First-principles data

When TiCl4 adsorbate on monoclinic HfO2(001) bearing 7.6 bridging F per nm² from fluorination (coverage 0.95 × 10¹⁴ cm⁻², molecular state) is calculated with r2SCAN+rVV10 (remark: one of several forms of this termination; the surface is metastable, as it has a lower form), the shortest bond from adsorbate Cl to surface Hf is 2.60 Å, the shortest bond from adsorbate Ti to surface O is 1.90 Å and the largest change in Ti-Cl bond length on adsorption is 0.254 Å.